[SG4] triclinic GaTaOBr2Cl2 (P1, #1) (remark: doubtful: it includes the strain energy of another functional's geometry): energy of mixing from TaGaOCl4 and TaGaOBr4 in the C2 structure = 1.462 meV/atom
[SevenNet-l3i5 (machine-learned potential)] triclinic GaTaOBr3Cl (P1, #1) (remark: doubtful: it includes the strain energy of another functional's geometry): energy of mixing from TaGaOCl4 and TaGaOBr4 in the C2 structure = -5.735 meV/atom